DFT results

At the PET-OMAD-S (machine-learned potential) level, a LiC(100) slab (space group #71) (9.1 Å thick film) shows an E_surf of 0.55 J/m².
At the PBEsol level, a B4N3P(11-20) slab (space group #156) (5.4 Å thick film) shows a mean nearest-neighbour distance of 1.478 angstrom, a geometric slab thickness excluding atomic radii of 5.703 angstrom and a closest atom–atom distance of 1.401 angstrom.